Calculated properties

formula; system; method; Hirshfeld spin pop. per CO ligand (max); Hirshfeld spin population on the MeCN ligand
gaseous Cr(CO)5(NCMe)⁺; doublet, cation of: (acetonitrile)pentacarbonylchromium; ωB97X-D3(BJ); 0.05; 0.03